DFT results

Task: estimate the DD-PBE0 on HSE06 geometries result for the tin–lutetium complex (Sn_Hf–Lu_Hf) in monoclinic HfO₂ (P2₁/c, No. 14) (charge 0, spin 1/2, about C1 symmetry, nucleus: Sn with 6 O at 2.00 to 2.13 Å, part of the defect, 2.68 Å from the atom with the most spin) (remark: the isotropic part lacks core polarization).
Answer: isotropic ¹¹⁹Sn hyperfine coupling constant A_iso 105 MHz and axial component b of the tin-119 hyperfine tensor (A∥ = A_iso + 2b) 6.29 MHz

Task: estimate the LC-ωPBE-D3(BJ)/SMD//B3LYP-D4 result for the aqueous cleavage of the In-N bond of InF₂(H₂O)-NHIn(OH)₂(H₂O) (a cluster model of InN) by H₂O₂ (keeping its O-O bond) (explicit solvation by 3 further H2O, 1 mol dm⁻³ etchant, mechanism in which the metal first coordinates the new ligand) (remark: this method missed its lab check; includes the metal's uptake of water; the metal may hold too few waters; forms with a further bridge, which can be much lower, were left out).
Answer: ΔG(separated reactants → reactant complex) at 25 °C -41.4 kJ mol⁻¹, relative Gibbs energy of TS1 (In-O formation, 25 °C, separated reactants taken as zero) -14.5 kJ mol⁻¹, ΔG(INT) relative to isolated reactants (bond unbroken, new metal-bound group other than H₂O, T = 25 °C) -37.1 kJ mol⁻¹, Gibbs free energy of TS2 (In–N bond cleavage with 2 H transfers) relative to the separated reactants at 25 °C 30.9 kJ mol⁻¹ and G(product complex) − G(separated reactants) at 25 °C -51.2 kJ mol⁻¹